NiSi(010) (clean surface, Pnma indexing, b = shortest axis), F atom (in F3S; bonded to S; one of 3 alike) of reacted SF6 (split into F3S (on Ni) and 3 × F (on Si)), surface coverage 0.89 nm⁻² / r²SCAN+rVV10 (remark: the thin slab distorts; the surface is metastable, as it has a lower form; other products may be lower) / d_F-S 1.57 Å / height z (z = 0 at the top heavy atom of the adsorbate-free surface) 3.0 Å
alpha-quartz SiO2 in P3221, As on Si's site next to C on Si's site, charge +1, atom: As with 4 O at 1.62 to 1.72 Å, part of the defect / r²SCAN / ground-state Bader charge of As 2.74 e